harmonic transition-state theory on optB88-vdW//rev-vdW-DF2 predicts that the reaction Mo(PhEt)* → Mo* + PhEt* on Mo(110) (PhEt: ethylbenzene) (remark: the same calculation in rev-vdW-DF2 missed its lab check on barriers) has a log10 of the forward rate constant in s⁻¹ at 200 °C of 8.8, a log10 of the forward rate constant in s⁻¹ at 300 °C of 9.6, a log10 of the forward rate constant in s⁻¹ at 400 °C of 10.1 and a log10 of the backward rate constant in site⁻¹ s⁻¹ at 300 °C and unit coverages of 8.7.